Calculated properties

With DFT (r2SCAN), we obtain for a Si dangling bond (backed by three Si, a centre of the Pb family) with added SH near the interface of SiO2 on Si0.75Ge0.25(110) strained to Si (0.8 Å into the Si0.75Ge0.25 from interface 2) (remark: one site in one model; the site was built around H, so may be tight; a lower structure may be missing; not checked against measurements) a passivation reaction energy (negative if exothermic) exchanging atoms with orthorhombic S8 and H2 molecules (Fermi level at mid-gap of Si0.75Ge0.25) of -0.43 eV and a passivation reaction energy (negative if exothermic) from H2S, releasing 1/2 H2 (Fermi level at mid-gap of Si0.75Ge0.25) of -0.15 eV.